Crystal  Symmetry  System  Functional  Result  measured
fluorite-type CoSi2  Fm-3m  -  DFT-r2SCAN  D(E) averaged from about 0.2 eV below to about 0.2 eV above E_F 0.320 states/eV per atom; average band velocity magnitude at E_F 7.998 10⁵ m/s  -
TiSiC₂  P3m1  +0.75% strain applied along the [112̄0] axis  DFT (LDA)  mean atomic volume 11 Å³ per atom  -
Ga₂AlN₃  I4̄m2  -  DFT-PBEsol  elastic Debye temperature θ_D 682.3 K  -
gamma-TiAl  P4/mmm  at 2 GPa  DFT-PBEsol  a 2.780 Å; lattice constant c 4.017 Å; crystallographic density D_x 4.005 g cm⁻³; average distance from each atom to its closest neighbor 2.780 Å; minimum first-shell coordination distance d_min of Al 2.780 Å; longest Al bond length in the first coordination shell 2.810 Å  TiAl (tetragonal P4/mmm): a = 2.831, c = 4.067 Å (phase in multiphase Ta-doped Ti-Al alloy, XRD Rietveld refinement); TiAl (γ, L1_0, P4/mmm) at ambient pressure: density 3.837 g/cm³